Calculated properties

YLuSe₂F₂ (space group R3̄m) / r2SCAN+SOC / orientationally averaged effective hole mass (harmonic average) 0.432 m_e
NbMoS₃Se (space group P3m1) / DFT (LDA) / DOS within ~0.4 eV of E_F 0.364 states/eV per atom
TlYS₂(112̄0) surface (space group R3̄m), 4.0 Å film / DFT-PBEsol / electron affinity 2.98 eV
bismuth oxyselenide (space group I4/mmm), N-for-O substitution, 1 in 10 / DFT-PBE (remark: doubtful: the moment doesn't fit the electron count, so bands are partly filled on this k-mesh) / total spin magnetic moment of the cell 0.732 μB / maximum spin magnetic moment on a single atom 0.197 μB
ordered PbZr₀.₅Ti₀.₅O₃ (space group Pmm2), neutral O self-interstitial, 30-atom cell, from the pure elements / revTPSS (remark: doubtful: it includes the strain energy of another functional's geometry) / formation energy E_f 0.92 eV
ordered Si₀.₇₅Ge₀.₂₅O₂ (space group C2) / DFT-r2SCAN / formation energy per atom -2.69 eV atom⁻¹
RuCuAl₂(110) surface (space group P4/mmm), 8.5 Å film / MACE-MPA-0 (machine-learned potential) / surface formation energy 1.59 J/m²
gallium niobate(010) surface (space group Cmmm), 13.4 Å film / DFT-PBEsol / surface formation energy 0.29 J/m²
Sn₃PbSSe₂Te (space group Pmmm) / PET-OMat-S (machine-learned potential) / formation energy per atom -0.42 eV atom⁻¹
CaPbTi₂O₆ (space group Pmm2) / SCAN / volume per atom 12.8 Å3/atom
ordered GaTe₀.₅Se₀.₅, two-dimensional crystal / DFT-PBE / a-axis lattice constant 3.981 Å / separation of the outermost nuclei along the surface normal 4.920 Å
PtHg₄ (space group Im3̄m), Pd-for-Pt substitution, 1 in 5 / DFT-PBEsol / a-axis lattice constant 6.243 Å / mean dopant-site bond length (CN = 8) 2.694 Å / relative change in volume per atom -0.077 %
full-Heusler LiPd₂Ge(110) surface, 8.5 Å film / DFT (LDA) / WF 4.50 eV
ZrTa₄C₅ (space group I4/m), N-for-C substitution (next to 4 Ta and 2 Zr), 1 in 15 / DFT-PBE / DOS within ~0.4 eV of E_F 0.289 states/eV per atom
B2 TiRu, neutral O interstitial, 32-atom cell, Ru-rich / DFT-PBE / formation energy E_f -1.17 eV
Sn₄Ge₇Si (space group P3m1), neutral Sn vacancy (site 2 of 4), 36-atom cell / DFT-r2SCAN / calculated electronic gap between occupied and empty levels 0.000 eV
ordered LiAl₀.₅Ga₀.₅Te₂ (space group I4̄) / PET-OMat-S (machine-learned potential) / formation energy per atom -0.68 eV atom⁻¹
MoGeSi(100) surface (space group Cmmm), 9.3 Å film / MACE-MPA-0 (machine-learned potential) / surface formation energy 1.53 J/m²
LiGaSe2, (11-20) film, about 8 Å thick (on the ordered crystal's own axes), with Te for the outermost Se / DFT-PBE / electron affinity 4.41 eV
Nb₈As₅P₂Se (space group P1), close pair / DFT-r2SCAN (remark: doubtful: it includes the strain energy of another functional's geometry) / E(pair) − E(isolated defects) 0.040 eV
PtFe(101̄0) surface (space group R3̄m), 4.7 Å film / DFT-PBE / net spin moment 1.73 Bohr magnetons per atom
ordered Hf₀.₅Ti₀.₅O₂ (space group P4̄2₁m), vanadium-for-Ti substitution, 1 in 4 / DFT (LDA) / a-axis lattice constant 4.657 Å / lattice parameter c 6.090 Å / mean dopant-site bond length (CN = 6) 1.923 Å / relative change in volume per atom -0.718 %
ordered Si₀.₅Ge₂.₅N₄ (space group Pm), neutral N vacancy (site 2 of 8), 28-atom cell / DFT-PBEsol / total spin magnetic moment of the cell 1 μB / maximum spin magnetic moment on a single atom 0.072 μB
wurtzite indium(III) nitride(112̄0) surface (space group P6₃mc), 3.5 Å film / PET-MAD-S 1.6 (machine-learned potential) / surface formation energy 1.27 J/m²